Within DFT-PBEsol, a single Ag adatom on Cu(110) under 3% of biaxial tension (remark: not checked against measurements) is found to have a surface migration energy by the hopping mechanism, easiest direction of 0.271 eV, an activation energy for adatom hopping in the second easiest direction of 1.058 eV and a surface exchange barrier of 0.501 eV. an isolated Rh adatom on Pt(100) was studied in RPBE (remark: the same calculation in r2SCAN+rVV10 missed its lab check on barriers; functionals disagree on its spin), where its surface migration energy by the hopping mechanism, easiest direction equals 1.028 eV and its surface exchange barrier equals 0.387 eV. Within r2SCAN+rVV10, a single F atom adsorbed on monolayer hexagonal BN (remark: this method missed its lab check on barriers) is found to have a surface migration energy by the hopping mechanism, easiest direction of 0.566 eV. a single In adatom on bare anatase TiO2(101) was studied in rev-vdW-DF2 (remark: the same calculation in r2SCAN+rVV10 missed its lab check on barriers), where its surface migration energy by the hopping mechanism, easiest direction equals 0.350 eV and its activation energy for adatom hopping in the second easiest direction equals 0.781 eV.